DFT results

Formula; System; Functional; Remark; Result
single gas-phase pair of neutral Si and Bi atoms; positive sign corresponds to δ+ on Bi, lowest electronic state obtained; scalar-relativistic r²SCAN; -; "permanent dipole moment (PDM) at R = 0.25 Å 0.16 D; permanent dipole moment (PDM) at R = 0.3 Å 1.21 D; permanent dipole moment (PDM) at R = 0.35 Å 2.29 D; permanent dipole moment (PDM) at R = 0.4 Å 2.73 D; permanent dipole moment (PDM) at R = 0.45 Å 0.44 D; permanent dipole moment (PDM) at R = 0.5 Å -1.18 D"
bare (111)-oriented silver surface; ordered monolayer of the thiol C12H26S (R-SH → RS* + ½ H2, R = dodecyl), 3.97 × 10¹⁴ molecules/cm², 2 per cell; optB88-vdW on rev-vdW-DF2 geometries; "not checked against measurements; noisy by about 0.05 eV"; φ (uncoated substrate) 4.81 eV
otherwise H-covered Si(001)-2×1; "reaction SiH2CH3* + H* → SiH2* + CH4(g) (elimination from an adsorbed fragment; the group's CH3 leaves with the other site's H) at neighbouring atoms of two dimers in one row (Si-SiH2CH3 and Si-H), 2.36 nm² cell"; transition-state theory on r²SCAN+rVV10; not checked against measurements; "base-10 logarithm of the barrier-crossing rate constant in s⁻¹ at 400 °C -8.8; base-10 logarithm of the barrier-crossing rate constant in s⁻¹ at 600 °C -3.8; base-10 logarithm of the barrier-crossing rate constant in s⁻¹ at 800 °C -0.8; base-10 logarithm of the barrier-crossing rate constant in s⁻¹ at 1000 °C 1.4"
an isolated pair of neutral Ba and Lu atoms; lowest electronic state found, head-on collision, by centre-of-mass energy; scalar-relativistic LDA; not checked against measurements; "apsis of the collision at 1 eV 2.310 angstrom; apsis of the collision at 3 eV 2.130 angstrom; apsis of the collision at 10 eV 1.851 angstrom; apsis of the collision at 30 eV 1.570 angstrom; apsis of the collision at 100 eV 1.261 angstrom; apsis of the collision at 300 eV 0.996 angstrom"